Computed values

r2SCAN run on GeInPd4Pt [P4/mmm, no. 123], point defect Al_{Pt}, 1 in 4 finished: electronic density of states near the Fermi level (within about 0.4 eV) = 0.221 states/eV per atom
HSE06 run on Al7Ca3Cu2 [C2/m, no. 12], point defect Pd_{Cu}, 1 in 6 finished: electronic density of states near the Fermi level (within about 0.4 eV) = 0.329 states/eV per atom